According to RPBE on rescaled rev-vdW-DF2 geometries, one carbon atom incorporated on the cobalt sublattice of CoAl at 0.2 Å below the Al/Co-terminated (110) face (C relaxes off the site) (remark: the same calculation in rev-vdW-DF2 missed its lab check on pure metals) has a substitutional formation energy (C from CH4(g) − 2 H2(g), Co to ferromagnetic solid Co) of 3.60 eV and a segregation energy relative to the equivalent site 4.1 Å below the surface (negative if this site is favored) of -1.94 eV.
According to r2SCAN+rVV10 on rescaled rev-vdW-DF2 geometries, a single platinum solute atom on a substitutional site 4.5 Å below the (111) surface of palladium (remark: the same calculation in rev-vdW-DF2 missed its lab check on pure metals) has a substitution energy E_sub (Pt on the Pd site, elemental solid reference states) of -0.11 eV.
At the RPBE on rescaled rev-vdW-DF2 geometries level, a single indium solute atom on a substitutional site 2.1 Å below the (0001) surface of ruthenium (remark: the same calculation in rev-vdW-DF2 missed its lab check on pure metals) shows an In-on-Ru defect formation energy E_f (chemical potentials: gas-phase InH3 − 3/2 H2 for In, elemental solid for Ru) of -0.51 eV and a segregation energy relative to the equivalent site 4.2 Å below the surface (negative if this site is favored) of 0.09 eV.
According to BEEF-vdW on rescaled rev-vdW-DF2 geometries, a single bromine solute atom on a substitutional site 5.2 Å below the (111) surface of molybdenum (remark: the same calculation in rev-vdW-DF2 missed its lab check on pure metals) has a formation energy of substitutional Br on the Mo site relative to HBr(g) − 1/2 H2(g) and Mo(s) of 4.17 eV.